Computed values

formula	system	method	remark	O K-edge XANES onset shift (same atom, with defect minus without) [eV]	shift of the intensity-weighted mean energy of the O K-edge absorption vs. the same atom with the defect absent [eV]
a-InGaZnO$_4$ (cooling rate 270 K/ps)	O atom (neighbours Ga at 1.99 Å (which has 5 O), In at 2.06 Å (4 O), In at 2.07 Å (5 O); 3.16 Å from the defect) at an O vacancy (charge 0; the missing O was bonded to 2 In, 1 Ga and 1 Zn; nearest metals Zn at 1.8 Å, In at 1.9 Å, In at 2.7 Å, Ga at 3.3 Å and Ga at 3.5 Å)	r²SCAN with half a core hole	such values missed their lab check; a learned potential made the glass; includes a lasting rearrangement of the glass	-0.49	-0.03
amorphous In-Ga oxide (In:Ga = 1:1)	O atom (neighbours Ga at 1.86 Å (which has 5 O), In at 2.07 Å (4 O), In at 2.16 Å (5 O); 2.78 Å from the defect) at an O vacancy (charge 0; the missing O was bonded to 3 In and 1 Ga; nearest metals Ga at 1.6 Å, In at 2.1 Å, In at 2.3 Å, In at 2.6 Å and In at 3.2 Å)	r²SCAN with half a core hole	such values missed their lab check; a learned potential made the glass	-0.13	-0.16
amorphous In-Ga-Zn oxide (In:Ga:Zn = 2:2:1)	O atom (of a hydroxyl; neighbours Ga at 1.87 Å (which has 4 O), Ga at 2.05 Å (5 O); H at 0.997 Å; 1.0 Å from the defect) at interstitial H (charge +1; as a hydroxyl; nearest metals Ga at 2.2 Å, Ga at 2.5 Å, Ga at 2.7 Å, In at 2.8 Å and Ga at 3.3 Å)	r²SCAN with a full core hole	such values missed their lab check; a learned potential made the glass	1.57	0.96
amorphous mixed oxide of indium, gallium and zinc in the atomic proportions 3:2:1	O atom (neighbours In at 2.01 Å (which has 5 O), In at 2.11 Å (5 O), In at 2.19 Å (5 O); 2.63 Å from the defect) at an O vacancy (charge +2; the missing O was bonded to 3 In and 1 Ga; nearest metals In at 2.3 Å, In at 2.4 Å, Ga at 2.4 Å, In at 2.5 Å and Ga at 3.7 Å)	r²SCAN with a full core hole	such values missed their lab check; a learned potential made the glass	-1.42	-0.15